Simulation summary

intermetallic MgAg<sub>2</sub>Cu (No. 225), (110) slab, t<sub>film</sub> = 4.4 Å by HSE12s (remark: doubtful) => DOS within ~0.2 eV of E<sub>F</sub> 0.363 states/eV per atom
intermetallic Ti<sub>4</sub>NbGa<sub>3</sub> (No. 139) by vdW-DF2 => DOS within ~0.2 eV of E<sub>F</sub> 0.506 states/eV per atom
intermetallic Pt<sub>4</sub>GaSn (No. 123) by r2SCAN+SOC => DOS within ~0.2 eV of E<sub>F</sub> 0.343 states/eV per atom
BaRhIrSn2 (P4/nmm), (100) surface, 9.2 Å film by r2SCAN+SOC => DOS within ~0.2 eV of E<sub>F</sub> 0.599 states/eV per atom